{"compound": "fluorinated monoclinic HfO2(001), with 7.6 bridging F per nm², then modified (added HF: 0.9 per nm²)", "system": "recoil ejection of F from the surface, outermost F atom with 1 F-Hf bond to the surface, 8.155 eV recoil along the outward surface normal, 1.06 nm² cell, 0 K, single trajectory", "method": "r2SCAN molecular dynamics", "remark": "the fragment may still share charge with the slab where its flight was stopped", "normal kinetic energy of the F atom at 6.09 fs [eV]": 6.87, "normal kinetic energy of the F atom at 12.93 fs [eV]": 5.22, "normal kinetic energy of the F atom at 19.37 fs [eV]": 4.14, "normal kinetic energy of the F atom at 28.06 fs [eV]": 3.20, "normal kinetic energy of the F atom at 37.06 fs [eV]": 2.62, "normal kinetic energy of the F atom at 47.56 fs [eV]": 2.27}
{"compound": "non-crystalline InGaZnO4 with OH, rearranged, then with 1.7 fluorine per nm² replacing OH", "system": "recoil ejection of F from the surface, F atom 0.55 Å below the topmost atom, with 1 F-In bond to the surface, 5.819 eV recoil along the outward surface normal, 1.16 nm² cell, 0 K, single trajectory", "method": "r2SCAN molecular dynamics", "remark": "the fragment may still share charge with the slab where its flight was stopped; a learned potential made the glass", "normal kinetic energy of the F atom at 7.16 fs [eV]": 5.09, "normal kinetic energy of the F atom at 15.04 fs [eV]": 3.95, "normal kinetic energy of the F atom at 22.36 fs [eV]": 3.12, "normal kinetic energy of the F atom at 32.86 fs [eV]": 2.34, "normal kinetic energy of the F atom at 43.36 fs [eV]": 1.90, "normal kinetic energy of the F atom at 55.36 fs [eV]": 1.61}